Calculated properties

HSE06 ΔSCF on r²SCAN+rVV10 geometries run on bare Si(100) p(2×2) surface with tilted dimers, O atom (in C5MoO5; bonded to C; O-C 1.15 Å; one of 3 alike) of reacted Mo(CO)6 (split into C5MoO5 (on Si) and CO (on Si)), 0.85 nm⁻² coverage (remark: not checked against measurements; other products may be lower) finished: core-level O 1s binding-energy shift (relative to O bonded to C in gaseous hexacarbonylmolybdenum) = -1.43 eV
rev-vdW-DF2 run on bond scission in adsorbed SiBrCl2 yielding SiBrCl* + Cl* on the Si/Ti-terminated (131) plane of the C54 polymorph of TiSi2 (Miller indices for a < b < c) (remark: not checked against measurements) finished: ΔE of reaction with adsorbates at infinite separation = -1.16 eV
r²SCAN+rVV10 with PBEsol's Born charges and ε∞ run on r-TiO2 (rutile phase), (001) film at +1% biaxial strain, space group I212121, the ideal rutile cell's axes a ≤ b, single domain at 0 K and fixed strain (remark: this method missed its lab check; its symmetry isn't settled; undoped rutile TiO2 comes out much too soft) finished: secant permittivity along the film normal between ±1 MV/cm = 363, out-of-plane induced polarization at 1 MV/cm = 32.05 μC cm⁻², stored energy density U (E = 1 MV/cm, out of plane) = 13.28 J/cm³
HSE06 ΔSCF on r²SCAN geometries run on alpha-aluminium oxide [R-3c], pair made of Al-site C and O-site N, charge 0, atom: C with 1 N at 1.29 Å and 2 O at 1.36 to 1.37 Å, part of the defect (remark: such values missed their lab check) finished: C 1s BE shift referenced to the carbon-on-aluminum defect with charge +1 = -2.35 eV
scalar-relativistic MP2 run on free pair of neutral barium atoms, lowest electronic state found, relative to the separated-atom limit (remark: not checked against measurements; less sure, as one determinant describes the pair poorly) finished: interaction potential at an internuclear distance of 1.2 Å = 183.1 eV, interaction potential at an internuclear distance of 3 Å = 1.515 eV, interaction potential at an internuclear distance of 3.25 Å = 1.257 eV
PBEsol (partly with r²SCAN force constants) + T-matrix and Boltzmann transport run on alpha-Ga2O3 [R-3c], P on Ga's site, charge +2, no free-carrier scattering, 1e20 defects/cm³ (remark: the same calculation in r2SCAN missed its lab check on dopants that give free carriers) finished: average inverse relaxation time for phonon-defect scattering at 1.5 THz (mass term only) = 0.082 ns⁻¹, average inverse relaxation time for phonon-defect scattering at 2 THz (mass term only) = 0.27 ns⁻¹, average inverse relaxation time for phonon-defect scattering at 3 THz (mass term only) = 1.6 ns⁻¹, average inverse relaxation time for phonon-defect scattering at 4 THz (mass term only) = 8.4 ns⁻¹, average inverse relaxation time for phonon-defect scattering at 6 THz (mass term only) = 29 ns⁻¹, average inverse relaxation time for phonon-defect scattering at 8 THz (mass term only) = 36 ns⁻¹
transition-state theory on r²SCAN+rVV10 run on bare Ru(0001), reaction RuO4 → RuO4* (between the inhibitors) at a full inhibitor layer of CF3COOH (bound by CF3COOH → C2O2F3* + ½ H2; 6.3 per nm²), 1.57 nm² cell, gas at 10 Pa (remark: not checked against measurements; from a constrained structure, not a true saddle; the inhibitors move aside, over an unknown barrier; the top may be a constrained point on the way into the layer; with estimated vibrations) finished: log10 of the net turnover frequency in s⁻¹ at 150 °C, neglecting competing reactions = -27.9, log10 of the net turnover frequency in s⁻¹ at 250 °C, neglecting competing reactions = -22.5, log10 of the net turnover frequency in s⁻¹ at 350 °C, neglecting competing reactions = -18.7
HSE06 (partly with r²SCAN force constants) + T-matrix and Boltzmann transport run on gallium(III) nitride (GaN), Ga-site Gd, neutral defect, directionally averaged (remark: the same calculation in r2SCAN missed its lab check; from a small supercell, whose images affect the defect strongly) finished: lattice heat conductivity for 1 × 10¹⁷ defects per cubic centimetre at 300 K = 237 W m-1 K-1, lattice thermal conductivity (LTC) with 1 × 10^18 defects/cm^3 at T = 300 K = 228 W m-1 K-1, lattice thermal conductivity at 300 K for a defect concentration of 1 × 10¹⁹ cm⁻³ = 186 W m-1 K-1, lattice thermal conductivity κ_L (300 K, 1e20 defects/cm³) = 98.5 W m-1 K-1, κ_L at 300 K with 1 × 10²¹ defects/cm³ = 32.1 W m-1 K-1
scalar-relativistic r²SCAN run on barium–osmium neutral-atom pair in isolation, lowest electronic state found, classical scattering, repulsive part of the potential, Os projectile on a stationary Ba target, lab-frame energy (remark: not checked against measurements) finished: S_n(E = 239 eV) = 641 eV Å², S_n(E = 716 eV) = 1310 eV Å², S_n(E = 2385 eV) = 2580 eV Å², S_n(E = 7156 eV) = 4360 eV Å²
ωB97X-D3(BJ) run on gaseous MoHCl4⁻, triplet, anion of: tetrachlorohydridomolybdenum finished: zero-point energy = 0.323 eV, lowest harmonic wavenumber ν̃_min = 73 cm⁻¹, highest vibrational frequency in the harmonic approximation = 2014 cm⁻¹
r²SCAN ΔSCF on r²SCAN+rVV10 geometries run on gaseous tetrakis(ethylmethylamido)hafnium (Hf(NEtMe)4), C atom (bonded to 3 H and N; one of 4 alike), isolated molecule (remark: its lab check passed, but lacked some of these elements) finished: C 1s binding energy (referenced to the vacuum level, calibrated to one measured line) = 290.74 eV, C 1s binding energy shift relative to C bonded to 4 H in gas-phase CH4 = -0.11 eV, C 1s initial-state shift vs. C bound to 4 H in CH4(g) = 0.94 eV, screening contribution to the C 1s binding energy shift with respect to C bound to 4 H atoms in gaseous CH4 = -1.05 eV
scalar-relativistic MP2 run on an isolated pair of neutral C and Lu atoms, lowest electronic state found, spin-unrestricted (remark: unlike r2SCAN's) finished: net number of unpaired electrons at 0.25 Å = 3
r²SCAN+rVV10 run on t-PbTiO3(001) (space group P4mm) between VN(001) electrodes in short circuit, 17 cation planes thick, ending in PbO, rock-salt VN strained to fit the film, abrupt single-domain model (remark: not checked against measurements) finished: avg. out-of-plane polar cation–anion offset (bulk) = 0.41 angstrom
ωB97M-V//ωB97X-D3(BJ) run on gas-phase dissociative ionization e⁻ + Hf(OMe)4(OH2) → Hf(OMe)3(OH2)⁺ + OCH3 + 2 e⁻ (remark: not checked against measurements) finished: thermodynamic threshold (T = 0 K) = 9.54 eV
rev-vdW-DF2 on r²SCAN+rVV10 geometries run on a-SiO2, reaction Si-O + CH3OH → Si-OCH3 + H-O of one molecule with one Si-O bond, attack on Si bonded to 4 O, cleaving one typical 1.62 Å bond to O that bridges 2 Si at 142° (remark: not checked against measurements; a learned potential made the glass) finished: ΔE(free molecule + empty glass → pre-reaction complex) = -0.43 eV
HSE06 ΔSCF on r²SCAN geometries run on amorphous gallium zinc oxide with an atomic Ga:Zn ratio of 1:5, O atom (of those within 4 Å) whose 1s level changes most at interstitial H (charge -1) (remark: not checked against measurements; a learned potential made the glass; without the cell's charged background, about 0.2 eV higher per unit of positive charge; some sites include a lasting rearrangement of the glass; most sites probably have a lower form) finished: mean O 1s binding energy of 8 sites minus that of all O atoms in the defect-free film = -0.33 eV, lowest of 8 site-resolved oxygen 1s binding-energy shifts, with the oxygen mean in the defect-free film taken as zero = -1.02 eV, highest of 8 site-resolved oxygen 1s binding-energy shifts, with the oxygen mean in the defect-free film taken as zero = 0.79 eV
r²SCAN ΔSCF on r²SCAN+rVV10 geometries run on pristine Co(0001), surface Co atom (bonded to H and 9 Co; level with the adsorbate-free surface's top heavy atom; one of 2 alike) beside reacted SiHMe3 (split into C3H9Si (on Co) and H (on Co)), 1.19 nm⁻² coverage (remark: its lab check passed, but had no case like this; other products may be lower; about the mean of a spin-split line) finished: Co 2p3/2 chemical shift referenced to the substrate's own Co 2p3/2 line = -0.08 eV, Co 2p3/2 initial-state shift vs. the substrate line = -0.09 eV, Co 2p3/2 XPS shift due to final-state effects, measured from the substrate's own peak = 0.01 eV
RPBE + harmonic transition-state theory on rescaled r²SCAN geometries and vibrations run on aluminium (Al) [Fm-3m], diffusion of interstitial F (remark: not checked against measurements; most of the impurity would be trapped at vacancies, so a measured diffusivity would be lower) finished: log10 of the diffusion coefficient in m²/s at 100 °C = -13.1, log10 of the diffusion coefficient in m²/s at 400 °C = -10.3, log10 of the diffusion coefficient in m²/s at 800 °C = -9.0, diffusion activation energy Q (from the slope of the Arrhenius plot at 400 °C) = 0.47 eV, log10 of the diffusion pre-exponential factor D_0 (m²/s) at 400 °C = -6.8
BEEF-vdW on rescaled rev-vdW-DF2 geometries run on Zn_Al defect in the topmost plane of the Al-terminated (110) surface of Al3Ti (remark: the same calculation in rev-vdW-DF2 missed its lab check on pure metals) finished: formation energy of substitutional Zn on the Al site (referenced to the elemental solids) = 0.21 eV, E_segr from a like site at 5.4 Å depth to this site (negative if exothermic) = -0.33 eV
B3LYP-D4/C-PCM with no outer waters run on [SnCl2(H2O)2](aq), see-saw coordination, S = 0 state finished: length of the Sn–Cl bond = 2.533 angstrom, bond length R(Sn–OH₂) = 2.582 angstrom
PBE0-D3(BJ)//ωB97X-D3(BJ) run on the gas-phase abstraction Pt(CH3)2(cod) + OH → Pt(cyclo[CH2CH2CHCHCH2CHCHCH])(CH3)2 + H2O, cod: 1,5-cyclooctadiene (remark: the same calculation in ωB97M-V missed its lab check on activation energies) finished: doublet TS enthalpy relative to isolated reactants (T = 298 K) = -30.4 kJ mol⁻¹
transition-state theory on r²SCAN+rVV10 run on amorphous HfO2 with 6.7×10¹⁴ OH/cm², H2O adsorbed on a full inhibitor layer of trimethoxy(propyl)silane (bound by Si(nPr)(OMe)3 + H* → SiC5H13O2* + CH4O; 2.5 per nm²), cell footprint 1.19 nm² (remark: this method missed its lab check on layers' densities and losses; one patch of a glass that a learned potential made) finished: Arrhenius activation energy of molecular desorption at 250 °C = 0.61 eV, log10 of the prefactor of molecular desorption in s⁻¹ at 250 °C = 16.0, log10(k_des/s⁻¹) for molecular desorption at 150 °C = 8.7, log10(k_des/s⁻¹) for molecular desorption at 250 °C = 10.1, log10(k_des/s⁻¹) for molecular desorption at 350 °C = 11.1, log10(k_des/s⁻¹) for molecular desorption at 450 °C = 11.7
r²SCAN run on beta-trisilicon tetranitride, Si-site C, most favourable atomic arrangement for each defect charge (remark: not checked against measurements) finished: minimum eigenvalue of the elastic dipole tensor P(q = -2), electron chemical potential at the VBM (positive for a defect that expands the host) = -7.5 eV, middle of the three eigenvalues of the elastic dipole P, charge state q = -2, Fermi level pinned at the VBM, P > 0 for expansion = -5.9 eV, largest principal elastic dipole component, q = -2, Fermi level referenced to and set at the VBM (positive sign for lattice dilation) = 6.9 eV
ωB97M-V//ωB97X-D3(BJ) run on gaseous SiH2(SMe2), name: (dimethyl sulfide)dihydridosilicon finished: Si 3p contribution to the orbital occupied by the extra electron in the fragmented anion = 98 %, root-mean-square radius of the orbital occupied by the excess electron in the dissociated anion = 2.0 angstrom